DFT results

two-atom system of uncharged Kr and Au in free space, most stable electronic state found by scalar-relativistic r2SCAN -> energy of the HOMO with the atoms 0.35 Å apart -3.36 eV, energy of the HOMO with the atoms 0.4 Å apart -4.00 eV, energy of the HOMO with the atoms 0.45 Å apart -3.02 eV, energy of the HOMO with the atoms 0.5 Å apart -1.73 eV, energy of the HOMO with the atoms 0.6 Å apart -2.87 eV, energy of the HOMO with the atoms 0.7 Å apart -2.48 eV
cubic ruthenium aluminide (Pm-3m, No. 221), freestanding 0.75-nm-thick (100)-oriented thin film, 5 atomic planes, Al termination on each side, ordered N adsorption on the top surface at 5.6 atoms nm⁻², [010] transport at 300 K by PBEsol on rescaled r2SCAN geometries (remark: not checked against measurements) -> ballistic conductance per width G/W at -0.2 eV relative to the Fermi level 8.02 G₀/nm, ballistic conductance per width G/W at -0.1 eV relative to the Fermi level 7.23 G₀/nm, ballistic conductance per width G/W at +0.1 eV relative to the Fermi level 6.22 G₀/nm, ballistic conductance per width G/W at +0.2 eV relative to the Fermi level 5.52 G₀/nm
amorphous In-Ga-Zn-O (In:Ga:Zn = 2:1:1), O atom (bonded to 3 In and 1 Zn at 1.97 to 2.22 Å), defect-free, melt-quenched sample 1 by r2SCAN (remark: such values missed their lab check; a learned potential made the glass) -> nuclear quadrupole coupling constant C_Q of ¹⁷O -1.97 MHz, asymmetry parameter η of the electric field gradient tensor 0.68
two-atom system of uncharged Fe and Sn in free space, lowest state found, referenced to the free atoms by scalar-relativistic ωB97M-V (remark: not checked against measurements) -> interatomic potential energy U(r) at r = 1.3 Å 43.40 eV, interatomic potential energy U(r) at r = 1.4 Å 28.15 eV, interatomic potential energy U(r) at r = 1.5 Å 18.10 eV, interatomic potential energy U(r) at r = 1.6 Å 11.53 eV, interatomic potential energy U(r) at r = 1.8 Å 3.887 eV, interatomic potential energy U(r) at r = 2 Å 0.533 eV
16-formula-unit cell of brookite TiO2 with 1 Zr substituted for Ti, unstressed by PBEsol (remark: the same calculation in r2SCAN+rVV10 missed its lab check; these methods wrongly put other TiO2 phases below rutile; the brookite cell's phonons weren't tested) -> energy with the rutile phase taken as zero -44.6 meV per formula unit
the gas-phase dissociative ionization e⁻ + SiH(NEt2) → Si(NEt2) + H⁺ + 2 e⁻ by ωB97M-V//ωB97X-D3(BJ) (remark: not checked against measurements) -> thermochemical onset at 0 K 16.72 eV
Si–O bond cleavage in Si(OSiH3)2(OH)-OSiH3 (SiO2 cluster model) by HO2⁻ in aqueous solution with the anion's O–O bond left intact, 1 M etchant, 3 more waters treated explicitly, associative channel by PBE0-D3(BJ)/SMD//B3LYP-D4 (remark: this method missed its lab check) -> overall free-energy barrier ΔG‡ (25 °C, largest climb from the reactants or any earlier minimum) 68.6 kJ mol⁻¹, lg(k/s⁻¹) per bond from Eyring theory at 25 °C and c(etchant) = 1 mol/L 0.8
single Cu adatom at a close-packed step on Cu(100) with Mg in every other edge site by r2SCAN+rVV10 (remark: this method missed its lab check on metal adatoms; the added element's arrangement is assumed; one such structure, met by chance) -> atomic adsorption energy with respect to the isolated atom, once incorporated into or reconstructing the surface -4.153 eV
gas-phase reaction Co(dmap)3 + H2O → Co(OH)(dmap)2 + Hdmap, dmap: 1-dimethylamino-2-propoxo by transition-state theory on ωB97M(2)//PBE0-D3(BJ) (remark: not checked against measurements; a ground state's spin is unsure; the barrier from the reactants' complex may be much higher) -> log10(k′/s⁻¹), with k′ the pseudo-first-order rate constant at 100 Pa co-reactant and 200 °C -1.7, log10(k′/s⁻¹), with k′ the pseudo-first-order rate constant at 100 Pa co-reactant and 300 °C -1.0, log10(k′/s⁻¹), with k′ the pseudo-first-order rate constant at 100 Pa co-reactant and 400 °C -0.5
Ti in place of one Si atom 2.1 Å below the Ru/Si-terminated CsCl-type RuSi(110) surface by BEEF-vdW on rescaled rev-vdW-DF2 geometries (remark: the same calculation in rev-vdW-DF2 missed its lab check on pure metals) -> formation energy of substitutional Ti on the Si site (referenced to the elemental solids) -1.04 eV, segregation energy E_seg with respect to the same type of site at a depth of 4.2 Å (negative if this site is favoured) -0.13 eV
adsorbed GaCl3 on a fluorinated α-Al2O3 (0001) surface carrying 15.3 bridging F atoms per nm², molecular adsorbate, areal density 0.73 nm⁻² by r2SCAN+rVV10 -> shortest nonbonded Ga···F distance between adsorbate Ga and surface F 3.23 Å, maximum change in Ga–Cl bond length upon adsorption 0.002 Å
gas-phase ion-pair formation e⁻ + Ta(NtBu)H2 → Ta(NtBu)H⁺ + H⁻ + e⁻ by ωB97M-V//ωB97X-D3(BJ) (remark: not checked against measurements) -> thermochemical onset at 0 K 9.17 eV